Ag2Al in C2/c, (100) surface, 3.5 Å film
functional: r2SCAN
average nearest-neighbor distance ⟨d_NN⟩: 2.640 Å
distance between the top and bottom atomic planes of the slab: 2.265 Å
closest atom–atom distance: 2.640 Å

cubic Ba₂O₆RuZr in Fm3̄m, neutral V_Ba defect, 30-atom cell
functional: MS-B86bl
density of states within about 0.4 eV of the Fermi energy: 0.162 states/eV per atom
near-E_F spin polarization: -83.42 %
M_tot per cell: 8 μ_B
largest local magnetic moment (spin contribution): 1.788 μ_B

CaIrCoSi2 in I-4m2, (100) surface, 7.9 Å film
functional: HSEsol
E_vac − E_F: 4.23 eV

cubic Se₃Y₄Zn in Pm3̄m, neutral Seᵢ defect, 32-atom cell, from the pure elements
functional: PBEsol
remark: doubtful: the k-mesh, or the interpolation on it, may be too coarse
defect formation enthalpy ΔH_f: 0.10 eV

ZrS3 in P21/m, sheet, 1 layer
functional: r2SCAN+D3(BJ)
cleaving energy: 0.36 J m-2

rhombohedral CdIn₄MgO₈ in R3m, neutral Mgᵢ defect, 28-atom cell
functional: PBEsol
calculated largest eigenvalue gap in the neighborhood of the Fermi level: 0.790 eV
calculated E_gap (HOMO-LUMO): 0.000 eV

rhombohedral CsRhSe₂ in R3m, (112̄0) facet, 5.8 Å film
functional: PBEsol
IP: 3.16 eV

monoclinic ordered Sn₀.₃Ge₀.₃Si₀.₄ in Cm, As_Ge defect (next to 1 Ge, 1 Si and 2 Sn), 1 in 9
functional: PBEsol
density of states within about 0.4 eV of the Fermi energy: 0.216 states/eV per atom

orthorhombic S₂Sc₃Se in Immm, (001) facet, 11.1 Å film
functional: HSE06
E_vac − E_F: 2.81 eV

orthorhombic HfPd₂Pt in Cmcm, (001) facet, 9.2 Å film
functional: LDA
remark: doubtful: it includes the strain energy of another functional's geometry
surface energy: 2.12 J m-2

tetragonal CaIn₉La₂ in P4/mmm
functional: r2SCAN+SOC
density of states within about 0.4 eV of the Fermi energy: 0.485 states/eV per atom

trigonal AlAs₄In₅P₂ in P3m1
functional: MACE-MPA-0 (machine-learned potential)
arithmetic mean of the Voigt and Reuss shear moduli: 25.30 GPa
VRH Young's modulus: 66.52 GPa
elastic stiffness constant C11: 93.90 GPa
elastic stiffness constant C12: 49.52 GPa
elastic stiffness constant C13: 33.88 GPa
elastic stiffness constant C33: 116.6 GPa

tetragonal Al₂AsBP₂ in I4̄m2
functional: r2SCAN
conduction-band effective mass: 0.34 m₀

trigonal Pt₅S₂Se₃Te₅ in P3m1, neutral Se_Pt defect (site 2 of 5), 60-atom cell, from the pure elements
functional: LDA
remark: doubtful: it includes the strain energy of another functional's geometry
defect formation enthalpy ΔH_f: 1.33 eV

tetragonal IrRh₅S₈ in I4̄m2, neutral Cᵢ defect, 28-atom cell, from the pure elements
functional: r2SCAN-L
remark: doubtful: it includes the strain energy of another functional's geometry
defect formation enthalpy ΔH_f: 2.70 eV

orthorhombic Bi₂CaSn₂ in Cmcm, neutral V_Bi defect (next to 4 Bi, 4 Ca and 4 Sn), 30-atom cell, from the pure elements
functional: r2SCAN
defect formation enthalpy ΔH_f: 0.76 eV